First-principles data

* CoNiGe2 (cobalt nickel germanide) (space group Pmc2_1), (010) face, d_slab = 11.9 Å: DFT (PBE) work function 4.38 eV
* ordered In0.5Al0.5Sb(11-20) surface (space group P3m1), d_slab = 8.9 Å: DFT (PBEsol) electron affinity 3.94 eV
* AlPb intermetallic (space group C2/m), (100) face, d_slab = 21.1 Å: BLYP (remark: doubtful: it includes the strain energy of another functional's geometry) surface energy 0.07 J/m2
* LiI (lithium iodide) (space group Fm-3m): DFT (PBE) (remark: doubtful) highest zone-centre vibration of the computed cell 130.6 cm⁻¹
* HfSnSe4 (hafnium tin selenide) (space group P-3m1), neutral fluorine at an interstitial site (F(i)), 24-atom supercell, referenced to the pure elements: DFT-LDA (remark: doubtful: it includes the strain energy of another functional's geometry) formation energy -2.27 eV
* Ge5C (space group P-1), neutral germanium vacancy (VGe) (site 4 of 5), Ge-rich environment, 24 atoms per supercell: DFT (PBE) formation energy 1.29 eV
* LiAl3 intermetallic, (100)-oriented film, about 10 Å thick, with magnesium in place of the outermost aluminum: DFT-LDA work function 3.38 eV
* Ga2AlAs3 (gallium aluminum arsenide) (space group P3m1), neutral aluminum vacancy (VAl) (site 1 of 2), 36 atoms per supercell: DFT (PBE) mean outward shift of the defect site's first shell of neighbours -0.219 Å, largest shift of a host atom 0.273 Å
* GeSiN2O(010) surface (space group Cc), d_slab = 11.4 Å: HSE06@PBE electron affinity 3.80 eV
* Fe3W intermetallic (space group Fm-3m): SCAN magnetic moment 1.51 μB/atom
* T2-MgAl2C2, neutral carbon antisite on the aluminum site (CAl), 30-atom supercell, referenced to the pure elements: PET-OMat-S (machine-learned potential) formation energy 3.69 eV
* Pt5NiGe3Si (space group Amm2), arsenic at the germanium position (AsGe) (7-fold site), 1-in-9 replacement: DFT (PBEsol) density of states within about 0.4 eV of the Fermi level 0.404 states/eV per atom